Computed values

TASK on r2SCAN geometries predicts that InGaZnO4 (R3m) with W on 11.1% of the Zn sites (1.4×10²¹ cm⁻³) (crystal with Ga and Zn in separate layers, periodic array of neutral dopants, at the undoped r2SCAN lattice, site symmetry m, no spin-orbit coupling) (remark: not checked against measurements) has a mean energy of the lowest majority-spin W d level in the conduction band (above the valence band edge) of 4.91 eV, a bottom of the lowest majority-spin W d level in the conduction band (above the valence band edge) of 4.82 eV, a top of the lowest majority-spin W d level in the conduction band (above the valence band edge) of 5.00 eV, an occupation of the lowest majority-spin W d state in the CB of 0.0 % and a share on W of the lowest majority-spin W d level in the conduction band of 61 %.
r2SCAN+rVV10 with spin–orbit coupling predicts that Br on S's site in free-standing monolayer 1T-HfS2 (remark: a shallow level, mostly set by the cell's size; depends on the cell's size; such values missed their lab check) has a (0/+) thermodynamic transition level above the valence band edge of 1.33 eV, a (0/+) thermodynamic transition level below the conduction band edge of 0.24 eV and a defect level ε(+1/0) with respect to the vacuum level of -5.31 eV.
transition-state theory with Eckart tunneling on PW6B95-D3(BJ)//ωB97X-D3(BJ) gives the vapor-phase conversion of WCl₆ to W(N(CH₃)₂)Cl₅ by ligand exchange with SiH₃N(CH₃)₂ (byproduct SiH₃Cl) (remark: not checked against measurements; part of the path wasn't followed, so the barrier may be higher) a log10 of the high-pressure-limit rate constant (cm³ molecule⁻¹ s⁻¹) at 100 °C of -28.4, a log10 of the high-pressure-limit rate constant (cm³ molecule⁻¹ s⁻¹) at 200 °C of -25.8, a log10 of the high-pressure-limit rate constant (cm³ molecule⁻¹ s⁻¹) at 300 °C of -24.1 and a log10 of the high-pressure-limit rate constant (cm³ molecule⁻¹ s⁻¹) at 400 °C of -22.8.
transition-state theory on r2SCAN+rVV10 predicts that bis(ethylcyclopentadienyl)ruthenium adsorbed on a full inhibitor layer of HCOOH (bound by HCOOH → CHO2* + ½ H2; 6.7 per nm²), less one molecule per cell, on bare Cu(111) surface (in-plane cell area 1.48 nm², pressure of the gas 10 Pa) (remark: not checked against measurements; with estimated vibrations) has a lg θ_eq for molecular adsorption at 250 °C, with no reactions considered of -5.9.
a mean-field microkinetic model on optB88-vdW//rev-vdW-DF2 (worse than guessing on published processes) gives the Rh(CH₂CHCH₂)(CO)₂/H₂O thermal ALD process for Rh on Rh(211) (doses: 10 Pa for 2 s then 100 Pa for 10 s, with 5 s purges) (remark: this model missed its lab check; every site acts as a step edge in the model; the precursor already loosens a ligand as it lands; the model has no sink for the precursor's carbon, so any that stays limits growth; unlimited, CVD-like growth from an endless supply of gas, with solid C favoured) a net growth per cycle (GPC) of Rh at 400 °C of 34 atoms/nm².
r2SCAN+rVV10 gives a gain peak (mostly the N-H stretch of NH bonded to three Ga) in the infrared difference spectrum (after less before, reacting groups only, field normal to the surface, 20 cm-1 line width) of the step H2O(g) → OH* + H* (at two bonded surface atoms (bare Ga and bare N)) on clean GaN(10-10) (simulation cell of 1.3 nm²) (remark: the product may have lower forms) a vibrational frequency in the harmonic approximation of 3418 cm^-1.
HSE06 on r2SCAN geometries predicts that a Zn atom (bonded to 5 O at 1.93 to 2.39 Å) in a-InGaZnO₄ at a low density of 5.24 g/cm³ (pristine, quenched model 2) (remark: such values missed their lab check; a learned potential made the glass) has a ⁶⁷Zn NMR quadrupolar coupling parameter C_Q of -25.6 MHz.
r2SCAN on r2SCAN+rVV10 geometries predicts that a freestanding (001)-oriented tetragonal HfO₂ (P42/nmc) thin film with a thickness of 6 cation layers (hkl for a 3.6 × 3.6 × 5.2 Å cell, ε_biax = -3%, bare) (remark: not checked against measurements) has an E_surf (mean of both faces, relative to the equally strained crystal) of 1.4 J/m2, an E − E_bulk(monoclinic P21/c, unstrained) of 628.5 meV per cation, an energy of the corresponding bulk at the same strain with respect to unstrained monoclinic (P21/c) bulk of 286.5 meV per cation and a vacuum-level difference ΔE_vac between the two sides (absolute value) of 0.00 eV.
RPBE//r2SCAN+rVV10 gives the reaction SiH2Cl2(g) → SiHCl2* + H* (dissociative adsorption) at neighbouring atoms of two dimers in one row (bare Si and bare Si) on clean silicon (001) surface with a 2×1 reconstruction (surface supercell of 2.36 nm²) (remark: r2SCAN+rVV10 missed its lab check on barriers; the path was followed in a higher electronic state) an activation barrier from the adsorbed state of 0.20 eV, a ΔE‡ measured from the infinitely separated reactants of 0.44 eV, an activation energy for the back reaction of 1.77 eV and a max(E_j − E_i) over all states i and later states j of the reaction path of 0.44 eV.
HSE06 hybrid DFT gives a Si dangling bond (backed by two Ge and one Si) with added NH2 near the interface of HfO2/SiO2 on Si0.75Ge0.25(001) strained to Si (in Si₀.₇₅Ge₀.₂₅, 0.6 Å from interface 4 (lower (001) face of Si₀.₇₅Ge₀.₂₅, against SiO₂)) (remark: one site in one model; the passivant also bonds to other atoms) an integrated spin density in charge state 0 of 0.00 μ_B.
DFT (PBEsol) predicts that Hg solute at the Σ7(321)[1̄11] STGB of fcc Al (Γ = 1/1.19 atoms/nm²) (remark: only its sign in r2SCAN was checked against measurements) has a Rice-Wang embrittlement energy per solute atom, signed negative for embrittlers and positive for cohesion enhancers, solute not redistributed after cleavage of -0.47 eV.
ωB97M-V//ωB97X-D3(BJ) gives the gas-phase dissociative ionization e⁻ + SbHCl → SbCl + H⁺ + 2 e⁻ (remark: not checked against measurements) a thermochemical threshold at 0 K of 15.97 eV.
r2SCAN+rVV10 predicts that a coherent epitaxial Pd film on Zr(0001) (remark: this method missed its lab check on wetting; the slab's magnetism may be an artefact; this method wrongly makes the bulk metal magnetic) has an energy cost per film atom of growing monolayer 1 from strain-free bulk metal (negative when wetting is favoured) of -0.97 eV, an incremental formation energy per atom of layer 2 vs. unstrained bulk metal of 0.72 eV, an incremental formation energy per atom of layer 3 vs. unstrained bulk metal of 0.37 eV and a Δγ = (E_ML/sub − E_sub − N E_bulk)/A of -1.72 J/m2.
PBE0-D3(BJ)//ωB97X-D3(BJ) predicts that gaseous WF5(OEt) (name: ethoxopentafluorotungsten) (remark: not checked against measurements; the ion is at best metastable) has an adiabatic IP of 10.70 eV.
scalar-relativistic r2SCAN predicts that an isolated pair of neutral P and Sb atoms (lowest electronic state found, positive if the Sb end is positive) has a dipole moment with the atoms 1.3 Å apart of 0.83 D, a dipole moment with the atoms 1.4 Å apart of 0.72 D, a dipole moment with the atoms 1.5 Å apart of 0.74 D, a dipole moment with the atoms 1.6 Å apart of 0.83 D, a dipole moment with the atoms 1.8 Å apart of 1.07 D and a dipole moment with the atoms 2 Å apart of 1.28 D.
r2SCAN meta-GGA predicts that the O–O interstitial–interstitial complex in cubic RuAl in Pm3̄m, no. 221 (CsCl structure, 108-atom host supercell) (remark: not checked against measurements; the interaction reaches far, so further shells and periodic images may matter) has a binding energy E_b in the most energetically favorable arrangement identified (positive values indicate attraction) of -0.221 eV.
transition-state theory with Eckart tunneling on ωB97M-V//ωB97X-D3(BJ) predicts that the gas-phase reaction Hf(CH3)2Cp2 + Si(OH)2(OSiH3)2 → Hf(OSi(OH)(OSiH3)2)(CH3)Cp2 + CH4 (second reactant: a molecular model of a geminal silanol; surface modeled: silica) (remark: not checked against measurements) has a high-pressure-limit log₁₀(reaction efficiency per collision) at 100 °C of -9.1, a high-pressure-limit log₁₀(reaction efficiency per collision) at 200 °C of -9.0, a high-pressure-limit log₁₀(reaction efficiency per collision) at 300 °C of -9.0 and a high-pressure-limit log₁₀(reaction efficiency per collision) at 400 °C of -9.0.
RPBE-D3//r2SCAN+rVV10 gives Sn(OtBu)4 adsorbed on α-cristobalite SiO2(101) with 4.9 single silanols per nm² (coverage 0.61 per nm², intact) (remark: the same calculation in r2SCAN+rVV10 missed its lab check) an E_ads (negative for stable adsorption) of -1.12 eV.
r2SCAN+rVV10 gives Ruddlesden-Popper Sr4Ti3O10 with 1 La for Sr and 1 Al for Ti in 2 formula units (lowest arrangement found, stress-free, space group C2, the ideal Ruddlesden-Popper cell's axes a ≤ b) (remark: not checked against measurements) an a-axis lattice constant of 3.862 angstrom, a b lattice parameter of 3.864 angstrom, a c of 28.113 angstrom, a cell volume per formula unit of 209.77 Å³ and a ⟨B–X–B⟩ angle (B = octahedral cation, X = bridging anion) of 173.2 deg.
r2SCAN meta-GGA predicts that O at the coincidence interface of Al(111) with Ti-terminated TiN(111) (one solute atom per 0.90 nm², matched at 13:12 surface cells, rotated by 16.1°, TiN strained by -1.7% and -1.7%) (remark: not checked against measurements; an idealized interface, with no sites tried inside the TiN) has a min E_seg vs. interstitial solute in bulk Al (E_seg < 0: segregation favored) of -0.26 eV.
rev-vdW-DF2 predicts that Mo(111) slab with a NO adsorbate layer (A = 1.2 nm²) (remark: at best metastable in rev-vdW-DF2) has a Φ at 6.7 adsorbates per nm² of 5.39 eV and an average Bader charge per adsorbate at a coverage of 6.7 nm⁻² of -1.34 e.
transition-state theory on r2SCAN+rVV10 (no better than guessing on published processes) predicts that the initial uptake of HfCl4 after the inhibitor aniline (100 Pa; a layer with a one-molecule gap in each cell wherever it stays) on Cu₂O(100) at a bridging OH coverage of 5.6 nm⁻² (a proxy for the native oxide on Cu) versus amorphous SiO₂ at a surface OH coverage of 4.1 nm⁻² (p_precursor = 10 Pa) (remark: this method missed its lab check on sticking probabilities; first steps on ideal surfaces, not a film's selectivity; one patch of a glass that a learned potential made; the slab has a lower form; this approach missed its lab check on selectivity; uptake on oxidised Cu may be too low) has a log₁₀ of the uptake selectivity ratio, oxidized Cu over SiO₂, at 150 °C of 0.0, a log₁₀ of the uptake selectivity ratio, oxidized Cu over SiO₂, at 250 °C of 0.0 and a log₁₀ of the uptake selectivity ratio, oxidized Cu over SiO₂, at 350 °C of -0.1.
DFT (PBEsol) predicts that an anatase TiO₂ supercell of 16 formula units with 1 Al and 1 P substituting for Ti (space group P1, fully optimized lattice, most stable atomic arrangement found, axes referred to ideal anatase with a ≤ b) (remark: not checked against measurements; the cell is polar, so this may be a frozen ferroelectric's response; includes local shifts around the defects) has an ionic polarization calculated from formal charges of 9.1 μC cm⁻².
BEEF-vdW on rev-vdW-DF2 geometries gives an ordered monolayer of the thiol C12H23F3S (R-SH → RS* + ½ H2, R = 12,12,12-trifluorododecyl) on pristine Co(0001) (surface density 3.17 molecules per nm², 1 in each cell) (remark: this kind of calculation missed its lab check; such changes were mostly too negative) a coating-induced work function change of -0.79 eV.
HSE06 hybrid DFT gives nitrogen incorporated in place of oxygen in an amorphous In-Ga-O network (In-to-Ga ratio of 3 to 1) (original O-site coordination: 1 Ga + 3 In at 1.95, 2.14, 2.26 and 2.45 Å, respectively) (remark: a learned potential made the glass; not checked against measurements, and a related check on crystals missed; the RPA puts such levels lower in energy; one site in one model) a (-/+) thermodynamic transition level below the conduction band edge of 0.65 eV.
r2SCAN+rVV10 predicts that CF₂ on bare h-La₂O₃(0001) (molecular adsorbate, areal density 0.83 nm⁻²) (remark: not checked against measurements; at best metastable, as a reacted form is lower in r2SCAN+rVV10) has an E_ads (negative for stable adsorption) of -1.99 eV.
DFT-LDA gives vacancy-compensated Co-doped Pca2₁ Hf₀.₅Zr₀.₅O₂, Co on 6.25% of cation sites and vacancies on 3.12% of O sites (zero stress, single Hf₁₅Zr₁₅Co₂O₆₂ SQS, lowest-energy unconstrained switching path found, 32 f.u. reversed) (remark: not checked against measurements) a polarisation switching barrier of 22.3 meV per formula unit.
rev-vdW-DF2 gives COOH(a) → CO₂(a) + H(a) on CoSi₂(110)-Co/Si (remark: not checked against measurements) a ΔE_r (each adsorbed species calculated separately) of -0.08 eV.
r2SCAN meta-GGA gives a freestanding 0.49 nm thick membrane with (110) surface orientation, made of cubic ZrN in Fm3̄m, no. 225 (3 monolayers) (remark: magnetic here, unlike the bulk, perhaps spuriously) a g(E_F), electronic density of states per atom at the Fermi level of 0.481 states/(eV atom).
r2SCAN+rVV10 with PBEsol's Born charges and ε∞ predicts that In-doped anatase TiO₂ with 2 In substituting for Ti and 1 oxygen vacancy per 8 formula units (space group P1, lowest-energy configuration sampled, fully relaxed at zero pressure, a ≤ b in the parent anatase frame, single domain, strain held fixed, 0 K) (remark: this method missed its lab check; the anatase cell is probably only metastable; the anatase cell is partly reconstructed) has an average static permittivity ⟨ε_s⟩ of 25.0, an ε_s along a of 22.5, an ε_b(0) of 31.0 and a static dielectric constant along c of 21.6.
ωB97M-V/SMD//B3LYP-D4 gives H₃PO₄-promoted Si–N hydrolysis of the silicon nitride model cluster Si(NH₂)₂F-NHSiH₃ in water (1 M etchant, 3 more waters treated explicitly, associative channel) (remark: this method missed its lab check) a ΔG(INT3, adduct) vs. separated reactants at 25 °C of -49.5 kJ mol⁻¹, a ΔG(isolated reactants → TS4 with 2 H transfers) at 25 °C of -46.4 kJ mol⁻¹, a G_rel of the 4th intermediate (adduct, 25 °C, separated reactants as reference) of -61.3 kJ mol⁻¹, a relative free energy ΔG of the Si–O bond-breaking transition state TS5 at 25 °C (separated reactants taken as zero) of -3.4 kJ mol⁻¹, a G_rel of the 5th intermediate (adduct, T = 25 °C, referenced to separated reactants) of -49.5 kJ mol⁻¹ and a Gibbs energy of the sixth transition state relative to the separated reactants (Si-O forms, 25 °C) of -10.6 kJ/mol.
ωB97M-V without VV10//ωB97X-D3(BJ) gives gaseous TiPhCl3 (name: trichloro(phenyl)titanium) a dipole moment μ of 2.91 D.